ωB97X-D3(BJ) run on gaseous MnCl(CO)5⁻, doublet, anion of: pentacarbonylchloromanganese finished: Mn–Cl distance = 2.885 angstrom, smallest manganese–carbon internuclear separation (central atom to ligand) = 1.792 angstrom, longest Mn–C distance from the central atom to a ligand = 1.851 angstrom, smallest angle between two Mn–C bonds at the same Mn atom = 89 °, maximum bond angle θ(C-Mn-C) = 162 °, narrowest C–Mn–Cl angle = 81 °